zinc-blende Si0.5Ge0.5 in F-43m, Ga–vacancy complex (GaSi–VSi), an ordered alloy, charge 0, spin 1/2, about C1 symmetry, nucleus: Si with 4 Ge at 2.39 to 2.41 Å, 2.4 Å from the atom with the most spin by PBEsol on HSE06 geometries -> net spin within the atom's Voronoi cell 0.035 electrons
Ga-Zn-O in the amorphous phase (Ga:Zn at. ratio 5:1), O atom (neighbours Ga at 1.81 Å (which has 4 O), Zn at 1.88 Å (3 O), Zn at 1.96 Å (4 O)), defect-free quenched configuration #6, spectral broadening 1 eV, measured ZnO peak used as the energy calibration standard by LAK with a full core hole on r²SCAN geometries (remark: not checked against measurements; a learned potential made the glass) -> O K-edge absorption intensity at the top of peak 1 of 4 (as a cross section) 0.86 Mb, O K-edge XAS intensity at the top of peak 2 of 4 (as a cross section) 1.11 Mb, maximum cross-section of the 3rd of 4 peaks in the O K-edge absorption spectrum 0.69 Mb, oxygen K-edge X-ray absorption cross section at peak 4 of 4 0.37 Mb
a single W adatom on Ta(110) under 3% of biaxial compression by transition-state theory on r²SCAN+rVV10 (remark: not checked against measurements) -> single-path hopping rate in the most favorable direction at 25 °C 1.0 s⁻¹, single-path hopping rate in the most favorable direction at 100 °C 310 s⁻¹, single-path hopping rate in the most favorable direction at 250 °C 200000 s⁻¹, single-path hopping rate in the most favorable direction at 400 °C 7.4e+06 s⁻¹
reaction Ni(tmeda)Cl2* + SiH3* → Ni(tmeda)Cl* + SiH3Cl* on Ni/Si-terminated NiSi(010) (axes b < a < c), tmeda: tetramethylethylenediamine by optB88-vdW//rev-vdW-DF2 (remark: the same calculation in rev-vdW-DF2 missed its lab check; a pose with a barely broken bond is lower; the path may rise further; only an estimate, as no saddle converged) -> energy barrier measured from the isolated adsorbed reactants 0.37 eV
H3PO4-mediated Zr–O bond scission in the ZrO2 model cluster Zr(OH)3-OZr(OH)3 in water, 1 further explicit water, etchant at 1 mol/L, an alternative to the lowest path found, a path on which the metal first binds the new group by ωB97M-V/SMD//B3LYP-D4 (remark: this method missed its lab check; the metal has fewer neighbors than in many solids, so may react far more easily than its film; the metal may hold too few waters; ωB97M-V's barriers on metals are below measured ones; forms with a further bridge, which can be much lower, were left out) -> Gibbs free energy barrier at 25 °C (largest rise from the reactants or any preceding minimum) 58.6 kJ/mol
Si(110) with adsorbed H covering the rest of the surface, band of the bend of GeH bonded to Ge and two Si (2 modes per cell) at the reacting site before the step Br* + H* → HBr(g) (at two bonded surface atoms (Ge-Br and Ge-H)), simulation cell of 1.3 nm² by PBEsol (remark: not checked against measurements) -> IR intensity per cell with the field normal to the surface 0.7 km/mol
monoclinic HfO2 in P21/c, N on O's site next to Sn on Hf's site, charge 0, spin 1/2, on the O site with 3 Hf at a mean 2.08 Å, about C1 symmetry by DD-PBE0 on HSE06 geometries (remark: this charge is never the stable one) -> summed spin population Σρ(Hf) -0.01 electrons, summed spin population Σρ(N) 0.88 electrons, summed spin population Σρ(O) 0.13 electrons, summed spin population Σρ(Sn) 0.00 electrons
short-circuited Ir(111)/Hf0.5Zr0.5O2(001)/Ir(111) capacitor with a polar Pca2_1 film, single-domain ordered-alloy film of 8 cation layers, abrupt interfaces, fcc-Ir coherently strained to the film, cubic fluorite as the polarization reference by r²SCAN+rVV10 (remark: not checked against measurements; the electrode is strained by up to 6.7%) -> out-of-plane electric field in the film (negative when opposite to the polarization) 2.6 MV/cm
gaseous RuClBr, name: bromochlororuthenium by binary-encounter-Bethe (BEB) theory on G0W0 levels//ωB97X-D3(BJ) (remark: not checked against measurements) -> ⟨σ_ion v⟩ for Maxwellian electrons at kT_e = 2 eV 4e-16 m³/s, ⟨σ_ion v⟩ for Maxwellian electrons at kT_e = 3 eV 3.4e-15 m³/s, ⟨σ_ion v⟩ for Maxwellian electrons at kT_e = 5 eV 2.2e-14 m³/s, ⟨σ_ion v⟩ for Maxwellian electrons at kT_e = 10 eV 1e-13 m³/s
aluminum nitride (AlN), Hf–S complex (HfAl–SN), global-minimum configuration found for each charge state by HSE06 (remark: the pair may not be bound; not checked against measurements) -> change in charged-state formation energy at EF = VBM, q = +2, hydrostatic ΔV/V = -1.5% 411 meV, change in charged-state formation energy at EF = VBM, q = +2, hydrostatic ΔV/V = +1.5% -398 meV, formation energy at -2% (001) biaxial strain relative to the unstrained crystal, charge state +2, Fermi level at the valence band maximum 731 meV, formation energy at +2% (001) biaxial strain relative to the unstrained crystal, charge state +2, Fermi level at the valence band maximum -658 meV, change in defect formation energy at -1% strain under uniaxial stress along [100] for charge state +2, most favorable orientation, Fermi level at the VBM 113 meV, change in defect formation energy at +1% strain under uniaxial stress along [100] for charge state +2, most favorable orientation, Fermi level at the VBM -120 meV
the aqueous cleavage of the Si-O bond of Si(OH)3-OSi(OSiH3)3 (a cluster model of SiO2) by HF2⁻, 3 further explicit waters, etchant at 1 mol/L, associative path by ωB97M-V/SMD//B3LYP-D4 (remark: this method missed its lab check) -> ΔGRC relative to isolated reactants (T = 25 °C) 8.4 kJ/mol, free energy of TS1 (Si–F formation with H transfer) relative to the isolated reactants at 25 °C 47.8 kJ/mol, Gibbs energy change from the separated reactants to the first intermediate (adduct) at 25 °C 24.0 kJ/mol, Gibbs free energy change from the separated reactants to the second intermediate, an adduct, at 25 °C 29.1 kJ/mol, Gibbs free energy change from the isolated reactants to transition state 3 (silicon–oxygen bond scission) at 25 °C 34.4 kJ/mol, G(product complex) − G(separated reactants) at 25 °C 5.4 kJ/mol
Ge-doped BP (F-43m, 6.25% of P sites substituted, 2.7×10²¹ cm⁻³), periodically repeated neutral dopants, lattice constants fixed at the undoped r2SCAN values, no SOC by r²SCAN (remark: not checked against measurements; the Fermi level is uncertain) -> εv − εF 0.487 eV, distance of the Fermi level below the bottom of the conduction band 1.739 eV
hydroxylated bixbyite In2O3(111), with 3.4 bridging OH per nm², reaction O-Ga(NMe2)2* + H2O → O-Ga(NMe2)(OH)* + HNMe2 (co-reactant's ligand exchange; following O-H* + Ga(NMe2)3 → O-Ga(NMe2)2* + HNMe2; the grafted Ga is bonded to two O of the surface), 1.78 nm² cell by transition-state theory on r²SCAN+rVV10 (remark: this method missed its lab check on barriers; a higher saddle may lie on the way; the barrier may be largely the molecule's release from another site) -> log10 of the rate in s⁻¹ per unoccupied site for gas-phase reactant at 1 Torr crossing the barrier at 300 °C 0.1, log10 of the rate in s⁻¹ per unoccupied site for gas-phase reactant at 1 Torr crossing the barrier at 400 °C 0.5, log10 of the rate coefficient in s⁻¹ for crossing the barrier out of the adsorbed state at 100 °C -6.7, log10 of the rate coefficient in s⁻¹ for crossing the barrier out of the adsorbed state at 200 °C -2.5, log10 of the rate coefficient in s⁻¹ for crossing the barrier out of the adsorbed state at 300 °C 0.3, log10 of the rate coefficient in s⁻¹ for crossing the barrier out of the adsorbed state at 400 °C 2.2
N_O with added H near the a-HfO2/a-InGa3Zn2O8 interface, 2.3 angstroms inside the InGa3Zn2O8 (amorphous) from interface 1 by HSE06 (remark: one site in one model) -> net spin magnetic moment in charge state 0 0.00 Bohr magnetons
pristine CaO(100) surface, reaction Ca* + 2 HCl(g) + TMEDA(g) → Ca vacancy holding 2 H + CaCl2(TMEDA)(g) (TMEDA = tetramethylethylenediamine) at a top Ca atom (originally bonded to 5 O), cell area 1.37 nm² by rev-vdW-DF2//r²SCAN+rVV10 (remark: not checked against measurements) -> overall reaction energy per atom removed -1.71 eV
coherently strained Al0.25Ga0.75N on GaN(0001), N vacancy with added F (charge 0; 2.2 Å into the GaN from the interface at the Ga face (0001) of GaN; nearest its centre are F at 0.0 Å, Ga at 1.9 Å and Ga at 1.9 Å) in a stack by PBEsol on HSE06 geometries (remark: atoms' shifts narrowly missed their lab check; one small model of the interface; the alloy is an ordered stand-in) -> change in initial-state Ga 2p binding energy caused by the defect at one atom 3.3 Å from its centre 0.08 eV, change in initial-state N 1s binding energy caused by the defect at one atom 3.3 Å from its centre 0.21 eV, change in initial-state N 1s binding energy caused by the defect at one atom 3.4 Å from its centre 0.28 eV, change in initial-state N 1s binding energy caused by the defect at one atom 3.6 Å from its centre 0.05 eV
gallium nitride (GaN), Ag on the Ga site (AgGa), charge 0, spin 1, about Cs symmetry, nucleus: Ga with 4 N at 1.94 to 1.95 Å, 1.94 Å from the atom with the most spin, mean of 2 alike, the lower in axial coupling's size of 2 such by r²SCAN on HSE06 geometries -> nuclear quadrupole coupling constant (NQCC) of gallium-69 8.07 MHz, net spin within the atom's Voronoi cell -0.002 electrons
oxygen vacancy near the interface between amorphous Al2O3 and ZnO(11-20), Al2O3 (amorphous), 4.2 Å in from interface 1, site with aluminum coordination 3, μe at the ZnO valence band top, energy referred to O2 molecules by HISS (remark: one site in one model; not checked against measurements) -> E_form(q = +1) 2.68 eV, E_form(q = 0) 6.90 eV
HfO2 in the non-polar Pbcn orthorhombic phase with uncompensated vacancies at 3.12% of the O sites, sharing the in-plane lattice of the polar phase's (111) film at +2% biaxial strain, in the orientation where its own energy is lowest, Hf32O62 computational cell by PBEsol (remark: not checked against measurements) -> shortest pseudocubic lattice parameter 4.993 angstrom, intermediate pseudo-cubic cell parameter 5.161 angstrom, longest pseudocubic lattice parameter 5.517 angstrom
cyclo-CH2CH2CH2CH2CHCH adsorption structure on Ti5Si3(0001) with Si/Ti surface termination by rev-vdW-DF2 (remark: this method missed its lab check; the program warned about an electronic state) -> adsorbate binding energy (negative = attractive) -1.89 eV, formation energy relative to CH4(g) and H2(g) 3.34 eV
an extra Ta atom in amorphous Ti38B25N37, relaxed from the largest voids, mean over sites by PBEsol on r²SCAN geometries (remark: not checked against measurements; a learned potential made the glass; the glass settled further at some sites) -> incorporation energy with respect to bulk Ta -0.76 eV
H at an interstitial site in amorphous In-Ga-Sn oxide (In:Ga:Sn = 1:1:1 at. ratio), H bound to Sn/In at 1.79/1.81 Å, q = -1, no O closer to H than the one at 2.24 Å by r²SCAN (remark: a learned potential made the glass; this method's wavenumbers just missed their lab check) -> frequency of the highest harmonic H mode 1914 1/cm, net Bader charge of H -0.40 e
Hf0.25Zr0.75O2:La (12.5 cat%) in the monoclinic P21/c phase with compensating V_O on 3.12% of sites, fully relaxed, single Zr21Hf7La4O62 SQS by r²SCAN+rVV10 (remark: not checked against measurements) -> mean high-frequency relative permittivity 4.72
adsorbed SiI3OCH3 on Si-terminated NbSi2(10-12) carrying 11.7 pre-adsorbed O per nm², A = 1.53 nm² by r²SCAN+rVV10//rev-vdW-DF2 (remark: the same calculation in rev-vdW-DF2 missed its lab check on clean surfaces; the surface itself rearranges; the layer has a lower arrangement that the search missed; may include a further rebuilding of the surface; it binds differently on the clean surface) -> coverage-induced change in adsorption energy from the clean surface (positive if weaker) -0.04 eV
reaction TiCpCl3* + H* → TiCpCl2* + HCl* on N/Ti-terminated TiN(100) by RPBE//rev-vdW-DF2 (remark: an adsorbed state has a lower form, perhaps behind a barrier; only an estimate, as no saddle converged; a reactant or product has no intact minimum) -> energy barrier measured from the isolated adsorbed reactants 0.73 eV
clean MgO(100), ordered monolayer of the carboxylic acid C11H5F17O2 (R-COOH → RCOO* + H*, R = 1H,1H,2H,2H-perfluorodecyl, H* on a surface anion), packing density 2.84 molecules/nm², 1 per supercell by rev-vdW-DF2 (remark: this kind of calculation missed its lab check) -> monolayer thickness (top atom of the uncoated surface to top atom of the molecules, excluding H) 12.7 angstrom
V_O + H near the interface of a-SiO2 on a-InGaZnO4, 3.1 angstroms inside the InGaZnO4 (amorphous) from interface 2 by HSE06 (remark: one site in one model; the passivant doesn't stay bonded at the defect; its depth differs with its charge; this method missed its lab check) -> one third of the trace of the 115In hyperfine tensor A, atom with the most spin, charge state +2 3631.0 MHz
(0001) surface of β-Si3N4 covered with NH2 (6.0 nm⁻²) and NH (6.0 nm⁻²), reaction N-SiH2I* + NH2 → N-SiH2(NH2)* + I (ligand's substitution by a radical; following N-H* + SiH2I2 → N-SiH2I* + HI; the grafted Si is bonded to one NH of the surface), simulation cell of area 1.50 nm² by r²SCAN+rVV10 (remark: not checked against measurements; no saddle was found; the products apart lie too high, without the free I atom's spin-orbit coupling) -> overall barrier height including desorption, max(Ej − Ei) over all states i and later states j 0.47 eV
initially bare Rh(100), after adsorbing 3.5 Cl per nm², removal of one surface atom as RhCl3(g), 1.15 nm² cell by rev-vdW-DF2//r²SCAN+rVV10 (remark: not checked against measurements; an upper bound) -> E_removal (easiest site found, any ligands from the surface) 7.83 eV
monoclinic (P21/c) Hf0.5Zr0.5O2 with Ho on 12.5% of the cation sites and compensating vacancies on 3.12% of the O sites, stress-free, one quasi-random Hf14Zr14Ho4O62 cell by HSE06 -> mean static dielectric constant at fixed strain 17.9, smallest principal value of εr^S (static) 15.6, intermediate principal clamped static permittivity ε^S 18.2, highest principal static relative permittivity at constant strain 19.8
4H-SiC in P63mc, P on Si's site next to Ti on Si's site, 4H polytype, charge 0, spin 1/2, on the quasi-cubic site of Si and the quasi-cubic site of Si, about C1 symmetry, nucleus: Ti with 4 C at 2.02 to 2.11 Å, part of the defect and with the most spin by HSE06 -> net spin within the atom's Voronoi cell 0.812 electrons, spin-up minus spin-down s occupation in the atom's PAW sphere 0.008 electrons, PAW-sphere p spin population of the atom 0.005 electrons, Nd↑ − Nd↓ in the atom's PAW sphere 0.750 electrons
Ge(GeH3)(SiH3)2-H + H2O2 reaction (aqueous Ge-H oxidation, cluster model of SiGe), oxidation by a one-step mechanism, 1 mol dm⁻³ etchant, 3 explicit water molecules added by LC-ωPBE-D3(BJ)/SMD//B3LYP-D4 (remark: this method missed its lab check; the change with temperature is unreliable; B3LYP-D4 and ωB97M-V disagree, so the saddle may be misplaced; ωB97M-V's barriers for Ge and SiGe are far above those from measured etch rates) -> common logarithm of the transition-state theory (TST) rate per bond per second in 1 molar etchant at 80 °C -15.5